Computed values

| crystal | symmetry | case | theory | result |
|---|---|---|---|---|
| La2Ag3Au | Pmm2 | - | BEEF-vdW | heat of formation -0.4 eV atom⁻¹ |
| magnesium chromium oxide (Mg$_3$CrO$_6$) | R3 | in the unit cell of Mg$_3$MoO$_6$ | DFT (PBEsol) | bulk modulus B$_0$ 70 GPa |
| C2 Pb1 Se1 Zr4 | P$\bar{6}$m2 | in the unit cell of Zr$_4$SnC$_2$Se | r2SCAN meta-GGA | density of states within about 0.2 eV of the Fermi energy 0.332 states/eV per atom; polycrystalline shear modulus in the Voigt-Reuss-Hill approximation 93.96 GPa; Young's modulus E in the Hill approximation 232.8 GPa; C11 266.7 GPa; C12 84.98 GPa; C13 90.77 GPa |
| Cu2 Ge2 S1 Se3 | Cmmm | in the unit cell of Sn$_2$Ge$_2$SSe$_3$ | vdW-DF-cx | density of states within about 0.2 eV of the Fermi energy 0.844 states/eV per atom |